scalar-relativistic CCSD(T) gives a pair of neutral Mg atoms in vacuum (energies in the center-of-mass system, collision at zero impact parameter, lowest state found) (remark: not checked against measurements) a r_min at 1000 eV of 0.346 Å and a r_min at 3000 eV of 0.2117 Å.

ωB97X-D3(BJ) predicts that gaseous Nb(NtBu)(OH)3⁺ (doublet, cation of: (tert-butylimido)trihydroxoniobium) has a Hirshfeld charge q(Nb) of 1.11 e, a Hirshfeld (stockholder) charge of the t-BuN moiety of 0.15 e, a least positive Hirshfeld partial charge on a hydroxide ligand of -0.10 e, a maximum OH ligand charge (Hirshfeld) of -0.08 e, a Nb Hirshfeld spin population of 0.06 and a NtBu spin population (Hirshfeld) of 0.86.

r2SCAN gives P replacing C paired with the C vacancy in 4H-SiC (ground-state configuration in each charge state) (remark: its two charges lie on unlike sites or axes; not checked against measurements) a charge-state transition level (+1/-1) referenced to the VBM of 1.86 eV, a pressure coefficient of ε(+1/-1) − E_V of 4 meV/GPa and a pressure coefficient of the depth of the (+1/-1) charge transition level below the conduction band edge of -2 meV/GPa.

r²SCAN+rVV10 predicts that one Bi atom on unsupported monolayer hexagonal BN containing a Stone-Wales defect (at the top of the penetration barrier) (remark: the atom heals the defect) has a z − z_mid, with z_mid the mid-plane of the sheet of 0.00 Å, a Bader charge on the Bi atom of 1.15 e, a Hirshfeld magnetic moment of Bi of 0.54 μ_B, a total magnetisation of 1 μ_B, a shortest bismuth–nitrogen distance of 2.03 Å and a shortest bismuth–boron distance of 2.46 Å.

HSE06 on r²SCAN geometries predicts that a Zn atom (bonded to 4 O at 1.94 to 2.03 Å) (the higher in coupling of 2 such) in amorphous oxide of In and Zn in the atomic ratio 1:2 (quenched sample no. 2, free of defects) (remark: such values missed their lab check; a learned potential made the glass) has a C_Q(⁶⁷Zn) of 12.1 MHz.

optB88-vdW//r²SCAN+rVV10 predicts that the reaction O-H* + HfCp2Me2 → O-Hf(C5H5)2Me* + CH4 (HfCp2Me2 = bis(cyclopentadienyl)dimethylhafnium) at a full inhibitor layer of acetic acid (bound by AcOH + OH* → C2H3O2* + H2O; 3.4 per nm²), less one molecule per cell, on amorphous SiO2 with 4.1 OH per nm² (1.45 nm² cell) (remark: not checked against measurements; one patch of a glass that a learned potential made; the slab has a lower form) has a transition-state level, with the zero of energy at the separated reactants of -0.34 eV, an activation energy from the adsorbed state of 0.68 eV, a change in transition-state energy due to the inhibitor (inhibited − uninhibited, most favorable site on each) of 0.72 eV, a ΔE, separated reactants → adsorbed products of -2.35 eV and a ΔE_r for non-interacting reactants going to non-interacting products of -2.54 eV.

RPBE//rev-vdW-DF2 predicts that the reaction 6 Al(N(CH3)2)3(g) + 1/2 [ScCl3]2(g) → Al3Sc(s) + 3 AlCl(g) + 18 CH3NCH2(g) + 9 H2(g) (remark: this method missed its lab check, putting depositions too far uphill) has a reaction energy from total electronic energies of 25.44 eV, a ΔG_rxn (200 °C, each gas at 1 bar) of 5.27 eV, a ΔG_rxn (300 °C, each gas at 1 bar) of 1.76 eV and a ΔG_rxn (400 °C, each gas at 1 bar) of -1.77 eV.

ωB97M-V predicts that the gas-phase reaction AsH2(NEtMe) → AsH3 + MeN=CHMe has a magnitude of the imaginary vibrational frequency at the first-order saddle point of 1148 cm⁻¹, a C-H distance of the breaking bond at the TS of 1.308 Å, an As-N distance of the breaking bond at the TS of 2.491 Å and an As···H separation in the TS structure for the nascent bond of 1.864 Å.